Simulation summary

Task: estimate the r²SCAN-D4//ωB97X-D3(BJ) result for the gas-phase dissociative ionization e⁻ + ZrCl3(OiPr) → ZrCl2(OiPr) + Cl⁺ + 2 e⁻ (remark: not checked against measurements).
Answer: thermodynamic energy threshold E_thr at 0 K 18.07 eV